DFT results

crednerite CuMnO₂(311̄) slab, terminated by CuMnO₂ over CuMnO₂; r2SCAN+U; atom-projected moment m of the Mn atoms closest to the surface: 3.30 Bohr magnetons
tetragonal FeMoV₄(110) slab (P4/mmm, tetragonal), terminated by FeMoV4 over FeMoV4; DFT-r2SCAN; atom-projected moment m of the Fe atoms closest to the surface: 2.57 Bohr magnetons
α-scandium(101̄1) slab, terminated by Sc over Sc; DFT-r2SCAN; atom-projected moment m of the Sc atoms closest to the surface: 0.60 Bohr magnetons
triclinic CuDy₂O₁₄S₂Te₂(010) slab (P1̄, triclinic), terminated by O over O and Te; DFT-r2SCAN (remark: 4f moments left out); atom-projected moment m of the Cu atoms closest to the surface: 0.69 Bohr magnetons
triclinic Ag₂CuF₈Y(110) slab (P1̄, triclinic), terminated by F over F and 2 F; DFT-r2SCAN; atom-projected moment m of the Ag atoms closest to the surface: 0.37 Bohr magnetons; atom-projected moment m of the Cu atoms closest to the surface: 0.73 Bohr magnetons
spinel Ni₃O₄(111) slab, terminated by a half layer of Ni over Ni and 4 O; DFT-r2SCAN; atom-projected moment m of the Ni atoms closest to the surface: 1.35 Bohr magnetons
monoclinic BaCuO₆Se₂(010) slab (C2/c, monoclinic), terminated by a half layer of O over a half layer of O and 2 O; DFT-r2SCAN; atom-projected moment m of the Cu atoms closest to the surface: 0.63 Bohr magnetons
cubic chromium monogermanide(110) slab (P2₁3, cubic), terminated by Ge over CrGe; DFT-r2SCAN; atom-projected moment m of the Cr atoms closest to the surface: 3.09 Bohr magnetons
Sc5In2Te2 (Cmce), (001) surface, ending in 2 Sc over In; DFT-r2SCAN; atom-projected moment m of the Sc atoms closest to the surface: 0.42 Bohr magnetons
rhombohedral CrS₃Sc(0001) slab (R3̄, rhombohedral), terminated by Cr over 3 S; DFT-r2SCAN; atom-projected moment m of the Cr atoms closest to the surface: 2.67 Bohr magnetons
tetragonal protactinium(IV) chloride(112) slab (I4₁/amd, tetragonal), terminated by Cl over Cl and Pa; r2SCAN+rVV10; atom-projected moment m of the Pa atoms closest to the surface: 0.89 Bohr magnetons
Mn2S3 (R-3), (10-11) surface, ending in half a plane of S over half a plane of Mn, half a plane of S and S; DFT-r2SCAN; atom-projected moment m of the Mn atoms closest to the surface: 3.47 Bohr magnetons